Compound; Space group; Functional; First-step mass uptake from ice [%]
Sr4CaO5; R-3m, No. 166; DFT (r2SCAN); 15.3
SrGa2O4 (strontium gallate); Pnma, No. 62; DFT (r2SCAN); 18.6